First-principles data

Within one-shot HSE06 on r2SCAN+rVV10 orbitals and geometries, a free-standing (111) film of 5 cation layers cut from non-polar orthorhombic (Pbcn) Hf0.5Zr0.5O2 (indexed on a 4.9 × 5.7 × 5.2 Å cell, Hf and Zr in alternate planes, with 2 H2O taken up on each face per 48 Å² cell) (remark: the same calculation in r2SCAN+rVV10 missed its lab check; it may have no barrier to the lower form; only metastable) is found to have a surface formation energy (mean of both faces, relative to the crystal and free H2O at 0 K) of 0.24 J/m^2.

Within r2SCAN+rVV10, a substrate-free (100) slab of 6 cation planes cut from body-centered tetragonal ZnO (space group P42/mnm) (indexed with a = 5.5 Å, b = 5.5 Å, c = 3.3 Å, (2×1) slab, each surface with 2 adsorbed H₂O per 36 Å²) (remark: this method missed its lab check) is found to have a surface formation energy (mean of both faces, relative to the crystal and free H2O at 0 K) of -0.07 J/m^2 and an E_ads per H₂O on the clean slab (negative if exothermic) of -1.109 eV.

a free-standing rutile (P42/mnm) GeO₂(101) slab with 6 cation layers (pristine surfaces, 2D lattice optimized, areas of the initial as-cut cell) was studied in LDA on r2SCAN+rVV10 geometries (remark: not checked against measurements), where its surface formation energy (mean of both faces) equals 1.88 J/m^2, its energy relative to bulk rutile (P42/mnm) equals 453.3 meV per cation and its absolute vacuum-level difference between the two surfaces equals 0.00 eV.

an isolated slab with 5 metal-atom layers built from bulk antipolar Pbca HfO₂ in the (211) orientation (indexing cell 10.0 Å × 5.2 Å × 5.0 Å, HF uptake of 3 per 89 Å² per side) was studied in PBEsol on r2SCAN+rVV10 geometries (remark: not checked against measurements), where its surface formation energy (mean of both faces, relative to the crystal and free HF at 0 K) equals 0.23 J/m^2, its energy with respect to the bulk monoclinic (P21/c) phase and isolated HF at 0 K equals 107.4 meV per cation, its parent-crystal ΔE vs. bulk monoclinic (P21/c) equals 42.3 meV per cation and its E_ads per HF on the clean slab (negative if exothermic) equals -1.982 eV.

Within r2SCAN on r2SCAN+rVV10 geometries, an unsupported (112̄0) film of hexagonal (P-3m1) La₂O₃, 7 cation layers thick (clean slab, indexed to a 3.9 × 3.9 × 6.1 Å bulk cell) (remark: not checked against measurements) is found to have a surface formation energy (mean of both faces) of 1.13 J/m^2, a ΔE vs. bulk hexagonal (P-3m1) of 415.3 meV per cation and an absolute vacuum-level difference between the two surfaces of 0.01 eV.

an unsupported monoclinic θ-Al₂O₃(001) film (C2/m, 6 cation layers) (clean slab, indexed to a 11.8 × 2.9 × 5.6 Å bulk cell) was studied in r2SCAN on r2SCAN+rVV10 geometries (remark: not checked against measurements), where its surface formation energy (mean of both faces) equals 2.08 J/m^2 and its formation energy relative to bulk α (corundum, R3̄c) equals 424.2 meV per cation.

a substrate-free brookite-type TiO₂ film ((210) orientation, 4 cation layers) (indexing cell 9.2 Å × 5.4 Å × 5.1 Å, H₂O uptake of 4 per 73 Å² per side) was studied in PBEsol on r2SCAN+rVV10 geometries (remark: the same calculation in r2SCAN+rVV10 missed its lab check), where its surface formation energy (mean of both faces, relative to the crystal and free H2O at 0 K) equals -0.19 J/m^2 and its E_ads per H₂O on the clean slab (negative if exothermic) equals -1.113 eV.